Simulation summary

magnesium tin cadmium oxide (Mg2SnCdO4) [No. 107] by DFT (PBEsol) (remark: doubtful) => harmonic average of the effective mass of holes over crystal directions 1.915 mₑ